Computed values

Formula, System, Method, Remark, Standard Gibbs energy change at 25 °C [kJ/mol]
"the aqueous conversion of [Zr(C6H5O7)(OH)2(H2O)2]⁻ (capped octahedral, singlet, ligand bound by 1 alcohol O and 2 carboxyl O, protonated at carboxyl O) to [Zr(C6H5O7)(OH)2(H2O)]⁻ (octahedral, singlet, ligand bound by 1 alcohol O and 2 carboxyl O, protonated at carboxyl O)", "balanced by liquid water; ligand, in any protonation state: citrate", r2SCAN-D4/SMD//B3LYP-D4 with no outer waters, not checked against measurements, -6.9
"the aqueous conversion of [Co(C3H2O4)2(H2O)2]⁻ (octahedral, singlet, ligand bound by 4 carboxyl O) to [Co(C3H2O4)2(H2O)2]⁻ (octahedral, quintet, ligand bound by 4 carboxyl O)", "ligand, in any protonation state: malonate", ωB97M-V/SMD//B3LYP-D4 with no outer waters, not checked against measurements, 53.8
"aqueous conversion of [Mn(C2H4NO2)(OH)(H2O)3] (distorted octahedral, sextet, ligand bound by 1 amine N and 1 carboxyl O) to [Mn(C2H4NO2)(OH)(H2O)2] (trigonal bipyramidal, sextet, ligand bound by 1 amine N and 1 carboxyl O)", "balanced by liquid water; ligand, in any protonation state: glycinate", LC-ωPBE-D3(BJ)/SMD//B3LYP-D4 with no outer waters, not checked against measurements, -8.0
"the aqueous conversion of [Ce(C4H5O6)(H2O)6]²⁺ (square antiprismatic, doublet, ligand bound by 1 alcohol OH and 1 carboxyl O, protonated at alcohol O, carboxyl O and coordinated alcohol O) to [Ce(C4H5O6)(H2O)8]²⁺ (tricapped trigonal prismatic, doublet, ligand bound by 1 carboxyl O, protonated at alcohol O ×2 and carboxyl O)", "balanced by liquid water; ligand, in any protonation state: L-tartrate", ωB97M-V/SMD//B3LYP-D4 with no outer waters, not checked against measurements, 9.8
"aqueous conversion of [Sr(C2H7O7P2)(H2O)7]⁺ (capped square antiprismatic, singlet, ligand bound by 2 phosphoryl O, protonated at alcohol O and phosphoryl O ×3) to [Sr(C2H7O7P2)(H2O)6]⁺ (dodecahedral, singlet, ligand bound by 1 alcohol OH and 1 phosphoryl O, protonated at coordinated alcohol O and phosphoryl O ×3)", "balanced by liquid water; ligand, in any protonation state: 1-hydroxyethane-1,1-diphosphonate", PBE0-D3(BJ)/SMD//B3LYP-D4 with no outer waters, not checked against measurements, -19.1
"aqueous conversion of [Co(C4H5O6)(H2O)4]²⁺ (octahedral, singlet, ligand bound by 1 alcohol OH and 1 carboxyl O, protonated at alcohol O, carboxyl O and coordinated alcohol O) to [Co(C4H5O6)(H2O)5]²⁺ (octahedral, singlet, ligand bound by 1 carboxyl O, protonated at alcohol O ×2 and carboxyl O)", "balanced by liquid water; ligand, in any protonation state: L-tartrate", ωB97M-V/SMD//B3LYP-D4 with no outer waters, not checked against measurements, 15.7
"aqueous conversion of [Cu(C4H4O5)(H2O)3]⁻ (roughly seesaw, singlet, ligand bound by 1 carboxyl O, protonated at alcohol O) to [Cu(C4H4O5)(H2O)]⁻ (T-shaped, singlet, ligand bound by 1 alcohol OH and 1 carboxyl O, protonated at coordinated alcohol O)", "balanced by liquid water; ligand, in any protonation state: L-malate", PBE0-D3(BJ)/SMD//B3LYP-D4 with no outer waters, not checked against measurements, -12.5
"aqueous conversion of [Fe(C2O4)(OH)(H2O)3]⁻ (octahedral, quintet, ligand bound by 2 carboxyl O) to [Fe(C2O4)(OH)(H2O)2]⁻ (trigonal bipyramidal, quintet, ligand bound by 2 carboxyl O)", "balanced by liquid water; ligand, in any protonation state: oxalate", ωB97M-V/SMD//B3LYP-D4 with 12 explicit outer waters and a learned potential's vibrations, not checked against measurements; unsure by about 10 kJ/mol, 12.0
"aqueous conversion of [Cd(C2O4)(OH)(H2O)2]⁻ (distorted trigonal bipyramidal, singlet, ligand bound by 2 carboxyl O) to [Cd(C2O4)(OH)(H2O)3]⁻ (trigonal bipyramidal, singlet, ligand bound by 1 carboxyl O)", "balanced by liquid water; ligand, in any protonation state: oxalate", r2SCAN-D4/SMD//B3LYP-D4 with no outer waters, not checked against measurements, 24.3
"aqueous conversion of [WO3(C2H4NO2)2]²⁻ (distorted octahedral, singlet, ligand bound by 2 amine N and 1 carboxyl O) to [WO2(C2H4NO2)2(OH)2]²⁻ (octahedral, singlet, ligand bound by 2 amine N)", "balanced by liquid water; ligand, in any protonation state: glycinate", ωB97M-V/SMD//B3LYP-D4 with no outer waters, not checked against measurements, 31.9
"the aqueous conversion of [Mn(C2H8N2)(OH)(H2O)3]⁺ (octahedral, sextet, ligand bound by 2 amine N) to [Mn(C2H8N2)(OH)(H2O)4]⁺ (octahedral, sextet, ligand bound by 1 amine N)", "balanced by liquid water; ligand, in any protonation state: ethylenediamine", ωB97M-V/SMD//B3LYP-D4 with 12 explicit outer waters and a learned potential's vibrations, not checked against measurements; unsure by about 10 kJ/mol, 21.0
"aqueous conversion of [Ni(C3H4N2)2(OH)(H2O)3]⁺ (octahedral, triplet, ligand bound by 2 ring N, protonated at ring N ×2) to [Ni(C3H3N2)(C3H4N2)(H2O)4]⁺ (octahedral, triplet, ligand bound by 2 ring N, protonated at ring N)", "balanced by liquid water; ligand, in any protonation state: imidazole", PBE0-D3(BJ)/SMD//B3LYP-D4 with no outer waters, not checked against measurements, 3.2